Computed values

According to r2SCAN+rVV10, N2H4 adsorbed on hydroxylated monoclinic HfO2(001), with 7.6 bridging OH per nm² (coverage 0.95 per nm², intact) has a net Bader charge of the adsorbate of 0.12 e and an adsorption-induced vacuum level shift of -0.98 eV.